Q: What does r2SCAN+SOC give for the (0 1 0) facet of PdRbCsSe<sub>2</sub> (Imm2, No. 44) (15.2 Å thick) (remark: doubtful: it includes the strain energy of another functional's geometry)?
A: The surface energy is 0.42 J/m².

Q: What does DFT (r2SCAN) give for gallium-site cadmium in GaMg<sub>8</sub> (I4/mmm, No. 139) (1 out of 8)?
A: The lattice constant a is 9.427 Å, the lattice constant c is 4.381 Å, the mean distance from the doped site to its 12 nearest neighbours is 3.111 Å and the change in volume per atom is 0.445 %.

Q: What does r2SCAN+D3(BJ)-ATM give for Bi substituting for Se in BeAg2GeSe4 (I-4) (1 in 16) (remark: doubtful: it includes the strain energy of another functional's geometry)?
A: The substitution energy is 2.14 eV.

Q: What does DFT (r2SCAN) give for the (1 0 1) facet of La<sub>2</sub>Sb (P4/nmm, No. 129) (8.2 Å thick)?
A: The density of states within about 0.2 eV of the Fermi level is 1.147 states/eV per atom.

Q: What does hybrid DFT (HSE06) give for Zn<sub>7</sub>BeTe<sub>8</sub> (Amm2, No. 38)?
A: The computed widest gap near the Fermi level is 2.409 eV and the computed gap between filled and empty levels is 2.409 eV.

Q: What does TM give for tin-site tellurium in rutile SnO<sub>2</sub> (1 out of 8) (remark: doubtful: it includes the strain energy of another functional's geometry)?
A: The substitution energy is 2.92 eV.

Q: What does hybrid DFT (HSE06) give for the (1 0 0) facet of MoV (P4/nmm, No. 129) (12.2 Å thick) (remark: doubtful: it includes the strain energy of another functional's geometry)?
A: The surface energy is 3.41 J/m².

Task: estimate the DFT (r2SCAN) result for a neutral missing aluminum atom (site 1 of 2) in Al<sub>4</sub>GeSiO<sub>10</sub> (Amm2, No. 38) (48-atom supercell).
Answer: largest spin moment on one atom 0.685 μB

Q: What does DFT (PBEsol) give for BiIn<sub>5</sub>Mg<sub>2</sub> (Pbam, No. 55)?
A: The computed band gap is 0.00 eV.

Task: estimate the DFT (PBEsol) result for AlAu<sub>6</sub>Pd<sub>2</sub> (C2/m, No. 12).
Answer: lowest optical phonon at the zone centre (negative if imaginary) 23.54 cm⁻¹

Task: estimate the DFT (r2SCAN) result for NiRbC<sub>2</sub>N<sub>2</sub>Cl (I4/mmm, No. 139).
Answer: largest spin moment on one atom 1.638 μB

Q: What does BEEF-vdW give for the (001) surface of ScGe2 (Cmcm) (9.4 Å film)?
A: The density of states within about 0.2 eV of the Fermi level is 0.423 states/eV per atom.

Task: estimate the DFT (r2SCAN) result for a neutral missing aluminum atom (site 1 of 2) in Al<sub>3</sub>Ru<sub>4</sub>Ti (I4/mmm, No. 139) (32-atom supercell).
Answer: density of states within about 0.4 eV of the Fermi level 0.769 states/eV per atom

Task: estimate the hybrid DFT (HSE06) result for InRhU (P-62m, No. 189).
Answer: density of states within about 0.2 eV of the Fermi level 0.649 states/eV per atom, spin polarisation near the Fermi level 11.05 % and largest spin moment on one atom 2.075 μB

Q: What does AK13 give for sulfur-site arsenic (next to 1 Ga and 2 In) in GaInS<sub>2</sub>Se (Cm, No. 8) (1 out of 12)?
A: The computed widest gap near the Fermi level is 1.807 eV and the computed gap between filled and empty levels is 0.000 eV.

Q: What does DFT (r2SCAN) give for a neutral missing selenium atom (site 2 of 5) in a sheet of Mo<sub>4</sub>NbSSe<sub>9</sub> (30-atom supercell) (remark: doubtful)?
A: The work function is 5.52 eV.